DFT results

Ba₂BiSb₂(001) [Immm, no. 71], 5.0 Å slab by PBE => work function 1.7 eV
NbMoSe₂Te₂ [P6̄m2, no. 187] by PBE+D3(BJ) => G_VRH 34.67 GPa, Hill Young's modulus EH 86.05 GPa, elastic constant C11 147.0 GPa, elastic constant C12 44.39 GPa, elastic constant C13 25.30 GPa, elastic constant C33 63.23 GPa
InSbSTe₂ [R3m, no. 160] by PBE+D3(BJ) => E_f -0.2 eV per atom
rock-salt NbC [Fm3̄m, no. 225], Ta_Nb, 1-in-16 replacement by r²SCAN => cell parameter a 4.480 Å, mean dopant-site bond length (CN = 6) 2.226 Å, volume change per atom -0.047 %
W2MoCrN4 [P-3m1], Ni substituting for Cr, 1 in 4 by PBEsol (remark: doubtful) => substitution energy 1.2 eV
Co₂TiSnO₆ [R3, no. 146] by LDA => max. atomic spin moment ms 2.518 μ_B
AgAuHg₂Te₂I₂ [Pmc2₁, no. 26] by PET-OMAD-S (machine-learned potential) => G_VRH 8.49 GPa, Hill Young's modulus EH 22.77 GPa, maximum zone-centre vibrational frequency of the computational cell 187.3 cm^-1
AgP₂BiSe₆ [P2₁, no. 4] by PBE => mass density 4.812 g/cc, average nearest-neighbour interatomic distance 2.316 Å, cell parameter a 7.144 Å, unit cell dimension b 7.834 Å, cell parameter along the c axis 10.52 Å, lattice angle β of the conventional cell 91.15 degrees
zinc-blende GaN [F-43m], P substituting for N, 1 in 16 by PBE (remark: doubtful: it includes the strain energy of another functional's geometry) => substitution energy 1.6 eV
WMoN(110) [I4₁md, no. 109], 4.5 Å slab by PBE => work function 4.2 eV
hexagonal close-packed Ir(112̄0), 8.3 Å slab by MEAM (force field) => specific surface energy 3.0 J/m2
FeCo4Ni3 [P-4m2], neutral Ni-on-Fe antisite, 32-atom cell, from the pure elements by PET-OMat-S (machine-learned potential) => energy of formation 0.2 eV